DFT results

We ran DFT (PBE) on Si$_2$GeO$_6$ (space group C2, no. 5) and found that its E$_f$ is -2.39 eV per atom.
When Cd$_3$In$_2$O$_6$ (space group R3m, no. 160) is calculated with MACE-MPA-0 (machine-learned potential), the E$_f$ is -1.38 eV per atom.
When ZrSnS$_4$ (space group P$\bar{3}$m1, no. 164) is calculated with DFT (r2SCAN) (remark: doubtful: it includes the strain energy of another functional's geometry), the E$_f$ is -1.18 eV per atom.
When Cr$_2$PtSe$_2$Te$_4$ (space group P3m1, no. 156) is calculated with revPBE (remark: doubtful: it includes the strain energy of another functional's geometry), the E$_f$ is -0.31 eV per atom.
We ran DFT (PBE) on CoNi$_4$Si$_{10}$ (space group Immm, no. 71) and found that its E$_f$ is -0.40 eV per atom.
We ran SevenNet-0+D3(BJ) (machine-learned potential) on TiHf2SiO8 (space group Pm) and found that its E$_f$ is -3.19 eV per atom.
We ran DFT (PBEsol) on K2InBiI6 (space group #225) and found that its E$_f$ is -0.97 eV per atom.
When AsSbSTe$_2$ (space group R3m, no. 160) is calculated with DFT (r2SCAN) (remark: doubtful: it includes the strain energy of another functional's geometry), the E$_f$ is -0.08 eV per atom.
When BaCuSnS$_4$ (space group I4mm, no. 107) is calculated with revPBE, the E$_f$ is -0.52 eV per atom.
When BeMn$_2$GeO$_4$ (space group C222$_1$, no. 20) is calculated with PBE+U, the E$_f$ is -1.96 eV per atom.
We ran WC on CdZn$_3$S$_4$ (space group P3m1, no. 156) (remark: doubtful: it includes the strain energy of another functional's geometry) and found that its E$_f$ is -0.74 eV per atom.
When TaSbO$_5$ (space group Amm2, no. 38) is calculated with DFT (PBE), the E$_f$ is -2.03 eV per atom.
We ran MACE-MPA-0 (machine-learned potential) on TaNbS$_5$ (space group P2/m, no. 10) and found that its E$_f$ is -0.61 eV per atom.
When TaReS$_3$Te (space group P3m1, no. 156) is calculated with PET-OMat-S (machine-learned potential) (remark: doubtful: it includes the strain energy of another functional's geometry), the E$_f$ is -0.56 eV per atom.
We ran DFT (PBE) on Sr$_2$PbZrO$_6$ (space group Fm$\bar{3}$m, no. 225) (remark: doubtful: it includes the strain energy of another functional's geometry) and found that its E$_f$ is -2.41 eV per atom.
We ran MACE-MPA-0+D3(BJ) (machine-learned potential) on Y$_2$In$_2$AlN$_5$ (space group R$\bar{3}$m, no. 166) and found that its E$_f$ is -0.88 eV per atom.